Relaxed structures from a DFT study of these cases:
- C on O's site with added H near the interface of amorphous Al2O3 on amorphous InGa3Zn2O8
- C on O's site near the interface of amorphous Al2O3 on amorphous InGa3Zn2O8

They can include metastable forms and reference structures, such as a clean host or a free molecule. Learned potentials proposed many of the starting structures, and made any amorphous part.

A periodic cell (Al52CGa30In10O157Zn20, charge +1, net moment 1 μB), relaxed in r2SCAN:
270
Lattice="11 0 0 0 11 0 0 0 25.3497" pbc="T T T"
Ga 8.351 3.911 0.228
O 7.853 9.378 0.22
O 0.276 9.898 0.29
In 2.499 3.893 0.438
Zn 7.536 0.329 0.72
Zn 3.6 0.675 0.691
O 5.584 7.181 0.696
Ga 9.57 9.094 0.927
Ga 5.529 5.231 0.97
Ga 3.425 7.33 1.012
O 5.777 3.197 1.213
O 3.669 5.457 1.165
O 8.921 5.474 1.152
In 10.958 6.187 1.241
O 1.5 7.716 1.2
O 8.961 2.833 1.617
O 2.976 2.287 1.688
Zn 10.906 2.872 1.692
O 3.277 10.107 1.746
O 0.341 0.991 1.762
Zn 1.429 9.691 1.91
O 8.962 10.556 2.137
O 6.25 0.362 2.193
O 0.76 4.47 2.328
O 9.845 7.799 2.324
Ga 6.014 2.106 2.631
O 5.985 5.52 2.81
Zn 8.276 6.417 2.76
O 3.913 7.814 2.79
O 7.227 8.007 3.101
Ga 10.269 0.381 3.156
Zn 8.665 3.696 3.274
Ga 5.598 7.292 3.364
Ga 2.796 2.015 3.47
Ga 3.829 9.876 3.469
In 7.261 10.02 3.474
O 0.357 9.834 3.606
O 4.623 2.556 3.877
Zn 4.74 4.591 3.906
O 0.922 6.728 3.888
O 7.253 2.474 3.955
Ga 10.678 8.079 3.96
Ga 1.238 4.824 4.08
O 2.835 0.351 4.154
O 9.993 1.859 4.281
O 8.707 5.26 4.304
Zn 2.767 7.147 4.326
O 5.396 9.777 4.416
O 1.727 2.961 4.587
O 3.082 5.224 4.691
O 8.625 10.694 4.931
O 2.929 8.918 5.053
Zn 1.569 10.34 5.143
Ga 8.297 1.54 5.211
O 5.143 7.236 5.193
Ga 5.476 2.48 5.569
O 5.885 4.293 5.632
O 9.999 8.015 5.638
Zn 10.709 2.91 5.846
O 0.5 4.718 5.834
Ga 4.59 8.865 5.995
O 6.64 1.179 6.135
In 7.801 5.007 6.207
Zn 4.796 5.868 6.436
O 8.749 2.896 6.49
In 2.43 3.894 6.534
Zn 10.72 6.349 6.579
O 4.036 2.468 6.747
In 9.091 9.583 6.689
O 0.532 10.306 6.718
O 4.507 10.458 7.015
O 7.061 9.187 7.234
O 0.954 2.482 7.441
Ga 6.283 10.837 7.39
O 9.156 5.789 7.498
O 1.28 7.079 7.5
O 6.297 6.037 7.691
Zn 1.505 0.612 7.751
O 3.619 5.126 7.776
O 4.186 8.064 7.83
Ga 0.809 8.77 7.818
O 8.857 0.286 8.039
Ga 4.429 1.944 8.458
In 8.021 2.225 8.454
O 10.055 8.883 8.518
O 6.108 1.185 8.714
Zn 2.842 6.734 8.692
Ga 3.838 9.81 8.707
In 6.16 7.857 8.797
O 3.125 0.767 8.903
O 2.001 9.549 8.935
Ga 5.443 4.855 8.972
O 7.113 3.998 9.089
Ga 0.361 2.761 9.204
Zn 8.768 5.104 9.228
O 9.636 3.234 9.519
O 0.242 0.907 9.705
O 4.483 3.321 9.671
O 5.459 9.735 9.671
Ga 9.609 10.924 9.727
O 1.598 3.989 9.836
O 4.91 6.313 10.047
Ga 9.432 7.961 9.993
O 7.692 7.437 10.116
Zn 1.884 0.075 10.371
O 9.938 6.245 10.445
O 8.22 0.973 10.534
Zn 6.296 0.276 10.59
O 2.053 6.954 10.594
Ga 3.065 3.363 10.828
O 9.891 9.532 10.997
In 0.695 5.449 11.147
O 2.999 9.866 11.33
O 2.426 1.778 11.535
In 9.117 2.541 11.641
Zn 7.944 6.245 11.761
Ga 4.496 6.301 11.827
Ga 2.228 8.321 11.849
O 10.935 3.577 11.989
O 5.337 1.143 12.061
O 8.082 4.344 12.141
O 3.589 4.626 12.093
Zn 3.714 0.228 12.509
O 6.129 6.56 12.728
Ga 1.089 1.537 12.833
O 8.575 7.915 12.818
Ga 9.933 9.192 12.85
O 10.303 1.085 12.862
O 3.568 7.527 12.903
O 0.692 8.376 12.998
O 0.64 5.686 13.298
Ga 6.877 8.288 13.442
O 2.025 0.101 13.545
Ga 6.118 1.948 13.501
O 8 2.122 13.607
Al 0.139 4.07 13.688
O 6.702 10.059 13.662
Zn 4.158 4.024 13.794
Al 8.043 4.107 13.885
O 1.331 2.851 14.067
Al 0.767 7.114 14.279
O 7.926 5.838 14.477
O 9.726 10.037 14.479
Ga 9.47 0.957 14.617
C 6.093 3.764 14.607
O 9.663 3.925 14.618
Al 3.815 7.545 14.739
Al 6.112 5.925 14.806
O 4.283 5.741 14.89
O 5.804 7.728 14.926
O 5.344 1.052 15.003
O 3.458 9.321 15.105
O 2.181 6.843 15.247
Al 2.15 10.542 15.182
Al 6.54 10.728 15.26
O 10.447 7.388 15.382
O 3.256 3.481 15.524
Al 8.9 6.579 15.742
O 8.059 0.444 15.882
O 10.638 1.886 15.95
Al 1.508 2.568 15.854
O 5.866 3.478 15.93
Al 2.665 5.192 15.867
O 2.627 1.104 15.977
Al 4.402 2.196 16.037
Al 10.009 9.057 16.011
O 0.768 9.798 16.049
O 0.897 4.318 16.136
O 8.281 8.205 16.156
Al 9.941 3.596 16.421
O 5.868 9.726 16.525
O 6.59 6.055 16.646
Al 6.512 7.984 16.709
Al 4.181 9.386 16.747
O 9.094 5.228 16.893
O 8.166 2.945 16.966
O 4.251 7.678 17.043
Al 7.358 4.527 17.22
Al 8.024 1.259 17.466
O 2.766 5.35 17.613
O 2.996 10.265 17.599
O 4.394 1.933 17.736
O 1.652 2.53 17.8
Al 1.261 9.649 17.766
Al 2.78 1.048 18.058
O 10.317 9.133 18.061
O 10.411 3.485 18.223
Al 1.3 4.38 18.21
Al 3.047 7.011 18.155
O 1.564 7.986 18.209
O 6.627 0.578 18.315
O 9.449 0.831 18.454
Al 0.015 1.819 18.542
O 0.233 5.768 18.53
O 6.828 8.299 18.451
O 1.015 0.22 18.599
Al 9.587 5.083 18.914
Al 10.911 7.455 18.941
O 7.537 4.917 18.965
O 9.146 6.901 19.14
Al 5.272 1.528 19.245
Al 7.422 6.824 19.217
Al 6.459 9.981 19.325
Al 9.568 10.261 19.311
O 4.793 9.344 19.63
O 3.504 0.937 19.751
O 3.58 6.806 19.804
O 1.943 4.266 20.023
O 6.115 2.891 20.134
O 8.059 9.975 20.127
O 6.045 6.409 20.232
O 0.552 1.894 20.26
Al 1.072 0.153 20.503
O 5.845 0.43 20.626
Al 6.173 4.658 20.584
O 9.846 4.721 20.646
O 2.188 9.742 20.59
O 0.316 7.508 20.66
Al 4.984 7.828 20.662
Al 3.877 10.445 20.719
Al 3.014 5.48 20.802
O 10.513 10.338 20.766
Al 1.376 3.062 21.22
O 4.426 4.547 21.37
Al 6.685 1.783 21.513
Al 0.129 5.839 21.526
Al 1.824 8.156 21.549
O 6.357 8.605 21.561
O 1.898 6.245 21.93
O 3.684 8.25 21.901
Al 7.707 9.595 21.85
O 8.363 2.34 21.98
O 7.273 4.85 22.041
Al 8.972 4.207 22.14
O 1.09 0.384 22.291
O 2.729 2.459 22.261
O 0.459 3.994 22.377
O 4.005 10.952 22.503
Al 10.706 10.175 22.601
Al 4.191 3.368 22.675
O 9.854 6.054 22.744
O 9.176 9.065 22.704
O 7.203 0.121 22.826
O 5.697 2.449 22.843
O 0.895 8.82 23.042
Al 2.556 0.832 23.058
Al 6.646 5.762 23.443
O 5.071 6.386 23.372
Al 8.549 1.376 23.482
Al 9.312 7.482 23.546
Al 4.283 7.905 23.501
Al 5.468 10.813 23.537
O 10.033 0.474 23.892
O 9.319 3.777 23.948
O 7.644 7.112 24.037
Al 0.086 3.972 24.071
O 5.465 9.142 24.128
O 4.089 3.475 24.432
O 2.953 8.013 24.648
O 2.156 0.558 24.715
Al 5.756 2.606 24.777
O 6.675 4.578 24.826
Al 1.122 8.387 24.792
O 5.185 0.865 24.921
O 7.582 1.924 24.872
O 0.962 5.175 24.997
O 10.327 7.71 24.989
O 0.558 2.602 25.085
Al 6.648 8.197 25.068
Al 0.445 0.754 25.246

A periodic cell (Al52CGa30In10O157Zn20, charge +1, net moment 1 μB), relaxed in r2SCAN:
270
Lattice="11 0 0 0 11 0 0 0 25.3497" pbc="T T T"
Ga 8.358 3.908 0.227
O 7.857 9.38 0.216
O 0.275 9.901 0.282
In 2.506 3.895 0.438
Zn 7.553 0.332 0.721
Zn 3.603 0.671 0.685
O 5.591 7.188 0.704
Ga 9.575 9.093 0.921
Ga 5.533 5.229 0.96
Ga 3.435 7.334 0.995
O 5.781 3.192 1.203
O 3.675 5.461 1.157
O 8.94 5.465 1.157
O 1.51 7.723 1.191
In 10.976 6.191 1.252
O 8.969 2.823 1.608
O 2.98 2.28 1.676
Zn 10.912 2.862 1.69
O 3.28 10.094 1.724
O 0.351 0.983 1.763
Zn 1.429 9.696 1.902
O 8.966 10.556 2.134
O 6.254 0.355 2.187
O 0.777 4.453 2.315
O 9.848 7.8 2.318
Ga 6.02 2.101 2.621
O 5.993 5.508 2.797
Zn 8.285 6.412 2.756
O 3.917 7.806 2.775
O 7.236 7.999 3.092
Ga 10.273 0.377 3.155
Zn 8.672 3.7 3.258
Ga 5.605 7.284 3.34
Ga 3.832 9.857 3.446
Ga 2.799 2.004 3.456
In 7.265 10.011 3.467
O 0.358 9.828 3.597
O 7.266 2.48 3.929
O 4.622 2.55 3.858
Zn 4.741 4.587 3.893
O 0.908 6.706 3.854
Ga 10.68 8.072 3.957
O 2.849 0.337 4.135
Ga 1.235 4.801 4.07
O 9.994 1.854 4.28
O 8.707 5.255 4.304
Zn 2.755 7.126 4.286
O 5.396 9.742 4.394
O 1.728 2.939 4.58
O 3.075 5.21 4.675
O 8.632 10.685 4.927
O 2.915 8.894 5.021
Zn 1.579 10.337 5.124
Ga 8.287 1.533 5.187
O 5.146 7.201 5.167
Ga 5.451 2.466 5.556
O 5.873 4.271 5.621
O 10.014 8.006 5.639
O 0.488 4.696 5.816
Zn 10.684 2.901 5.855
Ga 4.575 8.822 5.96
O 6.613 1.145 6.062
In 7.786 4.992 6.198
Zn 4.773 5.85 6.423
O 8.726 2.868 6.492
In 2.415 3.874 6.518
Zn 10.71 6.323 6.576
O 4.011 2.438 6.728
In 9.098 9.584 6.691
O 0.528 10.293 6.69
O 4.48 10.426 6.964
O 7.063 9.18 7.205
Ga 6.253 10.815 7.311
O 0.935 2.476 7.452
O 9.158 5.739 7.495
O 1.299 7.034 7.469
Zn 1.482 0.601 7.726
O 6.289 5.999 7.668
O 3.612 5.083 7.763
O 4.179 8.021 7.776
Ga 0.816 8.729 7.757
O 8.863 0.273 8.072
Ga 4.396 1.924 8.441
In 8.023 2.221 8.466
O 10.077 8.827 8.47
O 6.092 1.168 8.642
Ga 3.816 9.766 8.646
Zn 2.837 6.689 8.706
In 6.151 7.826 8.758
O 3.109 0.724 8.868
O 1.991 9.504 8.89
Ga 5.423 4.826 8.957
O 7.1 3.982 9.106
Ga 0.36 2.749 9.222
Zn 8.736 5.116 9.243
O 9.634 3.227 9.55
O 5.43 9.684 9.61
O 0.232 0.894 9.719
O 4.476 3.285 9.668
Ga 9.582 10.945 9.774
O 1.593 3.967 9.873
Ga 9.453 7.928 9.938
O 4.843 6.292 9.993
O 7.719 7.39 10.026
Zn 1.862 0.016 10.324
Zn 6.277 0.226 10.438
O 9.932 6.229 10.464
O 8.179 0.987 10.561
O 2.036 6.902 10.613
Ga 3.079 3.369 10.853
O 9.837 9.502 10.977
In 0.661 5.402 11.195
O 2.96 9.803 11.286
O 2.457 1.747 11.5
In 9.123 2.578 11.674
Zn 7.88 6.298 11.751
Ga 4.478 6.363 11.795
Ga 2.186 8.281 11.853
O 5.331 0.938 12.002
O 10.941 3.553 12.079
O 3.642 4.634 12.107
O 8.053 4.385 12.182
Zn 3.626 0.193 12.449
O 6.116 6.904 12.477
O 10.315 1.022 12.799
Ga 1.077 1.533 12.769
Ga 9.916 9.198 12.839
O 3.507 7.499 12.944
O 8.533 7.947 12.925
O 0.651 8.367 12.99
O 0.603 5.679 13.308
Ga 6.426 1.08 13.405
O 1.986 0.059 13.505
Ga 6.821 8.304 13.528
O 8.034 1.943 13.584
Zn 4.291 4.032 13.772
Al 0.175 4.064 13.842
Al 7.919 4.092 13.909
O 6.698 10.177 13.899
O 1.383 2.784 14.023
Al 0.72 7.109 14.271
O 9.726 10.046 14.467
Ga 9.523 0.947 14.603
C 6.09 3.712 14.57
O 9.564 3.911 14.59
O 7.675 5.775 14.699
Al 3.747 7.535 14.779
O 4.246 5.761 14.993
O 5.822 7.71 15.043
O 5.546 1.183 15.131
O 3.434 9.321 15.109
Al 2.087 10.514 15.15
O 2.119 6.84 15.252
Al 5.978 5.903 15.37
O 10.397 7.384 15.368
O 3.259 3.47 15.554
Al 6.593 10.803 15.582
Al 8.867 6.588 15.747
Al 1.542 2.541 15.808
O 0.82 4.319 15.841
Al 2.571 5.166 15.835
O 10.629 1.897 15.916
O 8.189 0.372 16.028
O 2.449 1.012 16.023
Al 4.709 2.537 16.013
Al 9.997 9.077 16.009
O 0.741 9.742 16.05
O 5.963 3.984 16.067
O 8.285 8.254 16.152
Al 9.936 3.592 16.383
O 5.79 9.737 16.642
Al 6.597 8.131 16.799
Al 4.108 9.346 16.771
O 9.097 5.224 16.882
O 8.186 2.92 16.968
O 4.142 7.641 17.03
O 6.667 6.253 17.074
Al 7.431 4.498 17.276
Al 8.098 1.278 17.551
O 4.453 1.997 17.636
O 2.664 5.322 17.586
O 2.975 10.239 17.644
O 1.661 2.598 17.768
Al 1.235 9.665 17.778
Al 2.805 1.069 17.922
O 10.283 9.161 18.085
O 10.442 3.503 18.196
Al 2.955 6.982 18.15
O 1.503 7.99 18.22
O 6.649 0.607 18.311
Al 1.321 4.361 18.363
O 9.486 0.88 18.547
Al 0.053 1.838 18.545
O 6.91 8.432 18.516
O 1.011 0.249 18.587
O 0.245 5.755 18.588
O 7.606 4.817 19.022
Al 9.594 5.07 18.951
Al 7.364 6.776 19.015
Al 10.867 7.459 18.953
O 9.112 6.873 19.071
Al 5.268 1.565 19.194
Al 9.573 10.284 19.349
Al 6.47 10.02 19.4
O 3.53 0.975 19.645
O 4.794 9.357 19.619
O 3.553 6.798 19.778
O 6.095 2.904 20.129
O 1.99 4.262 20.081
O 6.037 6.407 20.123
O 8.073 10.082 20.198
O 0.589 1.925 20.257
Al 1.085 0.176 20.492
O 5.817 0.451 20.604
Al 6.202 4.676 20.568
Al 4.991 7.836 20.622
O 2.21 9.776 20.587
O 9.879 4.714 20.672
O 0.291 7.521 20.673
Al 3.894 10.502 20.664
Al 3.038 5.51 20.845
O 10.547 10.335 20.778
Al 1.405 3.054 21.267
O 4.453 4.58 21.393
Al 6.676 1.792 21.499
Al 0.135 5.85 21.548
Al 1.827 8.178 21.539
O 6.358 8.618 21.535
O 1.892 6.269 21.94
O 3.688 8.212 21.878
Al 7.715 9.59 21.876
O 8.354 2.35 21.972
O 7.278 4.875 22.035
Al 8.967 4.216 22.147
O 1.098 0.419 22.285
O 2.772 2.451 22.267
O 0.498 4.003 22.404
O 4.014 10.948 22.475
Al 10.72 10.191 22.604
Al 4.215 3.385 22.68
O 9.189 9.069 22.716
O 7.195 0.124 22.825
O 5.711 2.456 22.843
O 9.855 6.048 22.762
O 0.912 8.844 23.039
Al 2.575 0.823 23.056
Al 6.655 5.769 23.447
O 5.08 6.388 23.393
Al 8.545 1.383 23.474
Al 4.286 7.906 23.482
Al 5.467 10.812 23.525
Al 9.319 7.484 23.553
O 10.034 0.484 23.884
O 9.324 3.765 23.944
O 7.648 7.122 24.038
Al 0.09 3.974 24.083
O 5.468 9.142 24.116
O 4.104 3.487 24.435
O 2.958 8.017 24.634
O 2.16 0.549 24.709
Al 5.76 2.598 24.775
O 6.691 4.585 24.827
Al 1.129 8.393 24.785
O 5.176 0.864 24.905
O 7.582 1.921 24.87
O 0.966 5.177 25.005
O 10.338 7.709 24.988
O 0.566 2.6 25.088
Al 6.647 8.203 25.067
Al 0.451 0.754 25.242

A periodic cell (Al52CGa30In10O157Zn20, charge +2), relaxed in r2SCAN:
270
Lattice="11 0 0 0 11 0 0 0 25.3497" pbc="T T T"
Ga 8.386 3.901 0.233
O 7.89 9.391 0.232
O 0.31 9.921 0.29
In 2.541 3.915 0.429
Zn 7.572 0.348 0.699
Zn 3.645 0.679 0.681
O 5.646 7.194 0.747
Ga 9.611 9.105 0.925
Ga 5.566 5.235 0.969
Ga 3.453 7.342 1.017
O 5.818 3.2 1.218
O 3.708 5.473 1.175
O 8.965 5.464 1.154
In 10.992 6.201 1.219
O 1.533 7.733 1.205
O 8.991 2.821 1.629
O 3.018 2.299 1.665
Zn 10.933 2.898 1.679
O 3.312 10.115 1.738
O 0.391 1.018 1.771
Zn 1.466 9.701 1.907
O 9 10.566 2.138
O 6.274 0.359 2.161
O 0.796 4.492 2.307
O 9.875 7.799 2.317
Ga 6.02 2.092 2.628
O 6.021 5.492 2.816
Zn 8.319 6.39 2.761
O 3.952 7.826 2.789
Ga 10.304 0.401 3.137
O 7.283 7.983 3.133
Zn 8.663 3.643 3.294
Ga 5.641 7.272 3.323
Ga 2.8 2.01 3.435
In 7.292 10.009 3.422
Ga 3.872 9.874 3.457
O 0.374 9.841 3.596
O 4.625 2.542 3.872
Zn 4.755 4.571 3.892
O 0.964 6.749 3.902
Ga 10.708 8.083 3.948
O 7.237 2.432 3.989
O 2.87 0.355 4.137
Ga 1.258 4.846 4.056
O 9.953 1.835 4.288
O 8.72 5.218 4.317
Zn 2.817 7.154 4.329
O 5.443 9.805 4.399
O 1.721 2.958 4.545
O 3.099 5.216 4.688
O 8.577 10.67 4.959
O 2.992 8.923 5.055
Zn 1.616 10.322 5.101
O 5.191 7.221 5.162
Ga 8.268 1.506 5.257
Ga 5.451 2.435 5.572
O 5.865 4.252 5.647
O 10.016 7.99 5.63
Zn 10.679 2.915 5.771
O 0.484 4.706 5.796
Ga 4.7 8.873 5.965
O 6.636 1.204 6.249
In 7.78 4.969 6.19
Zn 4.796 5.858 6.397
O 8.736 2.874 6.538
In 2.404 3.851 6.482
Zn 10.661 6.29 6.554
In 8.97 9.482 6.641
O 3.986 2.412 6.733
O 0.541 10.313 6.655
O 4.547 10.451 7.02
O 6.957 9.072 7.175
O 0.868 2.446 7.359
O 9.098 5.778 7.526
O 1.199 7.045 7.486
Ga 6.335 10.794 7.486
Zn 1.523 0.633 7.608
O 3.593 5.073 7.722
O 6.261 5.967 7.717
Ga 0.782 8.77 7.701
O 4.186 8.015 7.751
O 8.562 0.172 8.061
Ga 4.359 1.854 8.438
O 10.035 8.927 8.45
In 7.875 2.214 8.467
Zn 2.813 6.733 8.516
Ga 3.81 9.744 8.636
O 6.016 1.139 8.802
In 6.114 7.779 8.809
O 3.023 0.693 8.852
Ga 5.311 4.789 8.938
O 1.998 9.387 8.895
Ga 0.151 2.669 9.072
O 6.978 3.957 9.211
Zn 8.642 5.079 9.239
O 0.08 0.831 9.598
O 9.485 3.194 9.573
O 5.415 9.646 9.633
O 4.314 3.252 9.657
O 1.346 3.907 9.72
Ga 9.456 10.883 9.714
Ga 9.474 7.933 9.865
O 4.723 6.251 9.975
O 7.72 7.442 10.11
Zn 1.705 10.923 10.233
O 9.98 6.25 10.413
Zn 6.23 0.146 10.641
O 8.135 0.927 10.592
Ga 2.789 3.19 10.646
O 2.03 6.82 10.71
O 9.865 9.477 10.982
In 0.596 5.244 11.239
O 2.807 9.787 11.302
O 2.204 1.627 11.412
Ga 3.698 6.12 11.471
In 8.95 2.547 11.716
Zn 8.28 6.442 11.755
Ga 2.103 8.287 11.926
O 2.885 4.506 11.978
O 5.168 0.841 12.068
O 10.914 3.358 12.166
O 8.36 4.631 12.173
O 5.513 5.35 12.369
Zn 3.456 0.173 12.45
Ga 0.858 1.572 12.731
O 3.566 7.421 12.805
Ga 9.942 9.209 12.836
O 10.066 1.054 13.005
O 8.569 7.914 12.997
O 0.608 8.299 13.067
C 5.815 4.585 13.203
Ga 5.632 2.154 13.265
O 0.384 5.64 13.327
O 7.467 2.518 13.355
O 1.758 0.061 13.483
Zn 3.461 3.376 13.549
Al 8.006 4.19 13.835
O 6.851 10.244 13.804
Al 0.172 4.016 13.948
O 1.511 2.763 13.998
Ga 7.295 8.562 14.148
Al 0.613 7.024 14.355
O 9.794 9.931 14.543
O 9.547 3.76 14.645
Al 3.808 7.487 14.593
Ga 9.666 0.8 14.817
O 7.645 5.675 14.78
O 5.828 7.63 14.927
O 4.262 5.755 15.026
O 3.396 9.277 15
O 5.537 1.534 15.118
O 2.143 6.829 15.146
Al 2.043 10.501 15.1
Al 6.551 0.083 15.282
Al 5.953 5.816 15.535
O 10.332 7.275 15.545
O 3.304 3.476 15.597
O 0.874 4.308 15.775
Al 2.651 5.199 15.816
O 8.169 0.494 15.931
Al 1.612 2.532 15.86
O 2.446 0.965 16.012
O 10.733 1.864 15.998
Al 8.714 6.551 15.961
O 8.164 8.329 15.96
Al 10.08 8.998 16.093
O 0.789 9.693 16.072
Al 4.836 2.78 16.203
Al 9.891 3.516 16.448
O 5.958 4.163 16.373
O 5.811 9.9 16.38
Al 4.153 9.44 16.605
Al 6.438 8.24 16.813
O 9.089 5.127 16.948
O 8.204 2.857 17.059
O 6.885 6.421 17.088
O 4.395 7.774 17.117
Al 7.414 4.399 17.387
Al 8.091 1.21 17.568
O 2.732 5.391 17.567
O 3.069 10.232 17.628
O 4.466 2.027 17.706
O 1.728 2.615 17.768
Al 1.345 9.664 17.782
Al 2.862 1.059 17.929
O 10.31 9.129 18.055
O 10.483 3.475 18.21
Al 3.108 7.046 18.152
O 1.596 7.983 18.19
O 6.649 0.596 18.338
Al 1.403 4.38 18.368
O 9.527 0.808 18.5
Al 0.093 1.816 18.531
O 0.286 5.739 18.548
O 6.973 8.569 18.463
O 1.079 0.245 18.569
Al 9.627 5.072 18.932
Al 7.406 6.868 18.95
Al 10.946 7.438 18.917
O 9.161 6.898 18.962
O 7.627 4.845 19.079
Al 5.285 1.582 19.25
Al 6.51 10.078 19.442
Al 9.604 10.242 19.36
O 3.554 0.951 19.678
O 4.865 9.374 19.691
O 3.619 6.822 19.795
O 6.124 2.944 20.134
O 2.048 4.275 20.078
O 6.107 6.483 20.093
O 0.637 1.923 20.239
O 8.114 10.082 20.239
Al 1.14 0.177 20.484
Al 6.275 4.736 20.549
O 5.88 0.497 20.646
O 0.333 7.519 20.641
O 2.241 9.756 20.571
O 9.911 4.759 20.659
Al 5.054 7.861 20.68
Al 3.913 10.485 20.7
Al 3.086 5.531 20.848
O 10.604 10.331 20.766
Al 1.445 3.058 21.256
O 4.513 4.629 21.397
Al 6.72 1.855 21.507
Al 0.172 5.863 21.54
Al 1.863 8.179 21.543
O 6.404 8.62 21.625
O 1.926 6.28 21.935
O 3.721 8.23 21.905
Al 7.757 9.607 21.922
O 8.4 2.378 21.976
O 7.322 4.913 22.039
Al 9.012 4.252 22.15
O 1.157 0.427 22.272
O 2.818 2.481 22.265
O 0.517 4.004 22.384
O 4.051 10.958 22.491
Al 10.77 10.206 22.602
Al 4.261 3.425 22.68
O 9.245 9.083 22.73
O 9.9 6.065 22.761
O 7.248 0.133 22.87
O 5.755 2.497 22.853
O 0.953 8.851 23.039
Al 2.62 0.854 23.061
O 5.12 6.414 23.426
Al 8.589 1.403 23.476
Al 6.692 5.785 23.462
Al 4.322 7.93 23.511
Al 5.511 10.823 23.538
Al 9.357 7.496 23.558
O 10.086 0.507 23.877
O 9.36 3.793 23.95
Al 0.125 3.989 24.072
O 7.692 7.132 24.058
O 5.494 9.163 24.161
O 4.14 3.516 24.437
O 2.195 0.573 24.709
O 2.99 8.03 24.657
Al 5.797 2.628 24.777
O 6.718 4.59 24.834
Al 1.166 8.41 24.791
O 5.217 0.892 24.905
O 7.629 1.952 24.874
O 1.008 5.194 24.985
O 10.378 7.725 24.991
O 0.595 2.621 25.09
Al 6.682 8.208 25.086
Al 0.489 0.776 25.244
